First-principles data

Formula & Symmetry & Case & Method & Remark & Result \\
\hline
MgScGaSe4 & P222 & - & DFT-LDA & doubtful: it includes the strain energy of another functional's geometry & energy relative to the composition-weighted average of MgSc$_2$Se$_4$ and MgGa$_2$Se$_4$ in their P$\bar{4}$2m forms 21.41 meV per atom \\
Sc5Ag4In & P4/mmm & (110) surface, 7.2 Å film & HSE & - & density of states N(E) averaged over approximately E$_F$ ± 0.2 eV 0.749 states/eV per atom \\